DFT (PBEsol) predicts that Zr4Cu2Au2AlGa3 in #35 has a cell volume per atom of 19 A^3/atom.
HSE06 hybrid DFT gives MgLa4Ag2Cu in #12 a cell volume per atom of 28 A^3/atom.
r2SCAN meta-GGA predicts that TiSb3P in #6 has a cell volume per atom of 24 A^3/atom.
HSE06 hybrid DFT predicts that InSnAu4Sb2Bi4 in #6 has a cell volume per atom of 27 A^3/atom.
HSE06 hybrid DFT predicts that Mg3CuAl3Ge2 in #189 has a cell volume per atom of 17 A^3/atom.
MEAM (force field) gives MnCo3Fe6Ni6 in #107 a cell volume per atom of 11 A^3/atom.
MACE-MPA-0 (machine-learned potential) predicts that Pd4Au3 in Immm has a cell volume per atom of 17 A^3/atom.
r2SCAN+rVV10 predicts that Ir2CoAl4 in #166 has a cell volume per atom of 14 A^3/atom.
r2SCAN meta-GGA gives HfTaSb2 in #4 a cell volume per atom of 21 A^3/atom.
DFT-LDA predicts that Sr2Au2Bi in #127 has a cell volume per atom of 27 A^3/atom.
r2SCAN meta-GGA gives MgBeSi2P4 in I-4 a cell volume per atom of 19 A^3/atom.
r2SCAN meta-GGA gives CdSiN2 in #122 a cell volume per atom of 12 A^3/atom.